First-principles data

Formula & Case & Theory & Wiberg bond order from Ta to the ligand's phenolic O & Lowest Wiberg bond order from Ta to hydroxide & Highest Wiberg bond order from Ta to hydroxide & Wiberg bond order from Ta to water \\
\hline
[Ta(C$_6$H$_5$O)(OH)$_4$(H$_2$O)] (solvent: water) & octahedral, singlet, ligand bound by 1 phenolic O; ligand, in any protonation state: phenolate & ωB97M-V/SMD//B3LYP-D4 with no outer waters & 0.71 & 0.83 & 0.93 & 0.27 \\